D513 Cu2Al3(11-20) with one adsorbed Cl atom per cell (142 Å² surface cell) was studied in r²SCAN (remark: not checked against measurements; a wider cell would probably scatter more), where its fraction of reflected electrons with conserved in-plane wavevector equals 0.85 and its fraction of electrons reflected into a different band equals 0.12.
Within r2SCAN+rVV10//rev-vdW-DF2, the bond scission of adsorbed O$_{3}$ that gives O$_{2}$* and O* on nickel (111) (remark: not checked against measurements; a stray imaginary mode, so a lower structure may lie near) is found to have a ΔE$_{rxn}$ (species adsorbed separately) of -2.64 eV.
The band of the bend of SiH bonded to three Si (4 modes per cell) at the reacting site before the step BH3(g) → BH2* + H* (at two bonded surface atoms (bare Si and bare Si)) on otherwise H-covered Si(110) (1.3 nm² cell) was studied in PBEsol (remark: not checked against measurements; rough, from few k-points), where its in-plane infrared intensity I$_{x}$ + I$_{y}$ per cell equals 1100 km/mol.
An O atom (bonded to 3 In; 2.98 Å from the defect) at an O vacancy holding one H (charge -1; as H on metal; the missing O was bonded to 3 In; nearest metals In at 1.9 Å, In at 2.0 Å, In at 2.4 Å, In at 2.7 Å and Zn at 4.0 Å) in In-Zn-O in the amorphous phase (In:Zn at. ratio 5:1) was studied in HSE06 on r2SCAN geometries (remark: such values missed their lab check; a learned potential made the glass; the structure isn't a minimum in HSE06; it may ionize in a larger cell; metals trap two of the electrons, and in HSE06 such forms are almost never as stable as charge +1; the sign means little, as η is near 1), where its electric quadrupole coupling constant C_Q of the O-17 nucleus equals 4.52 MHz.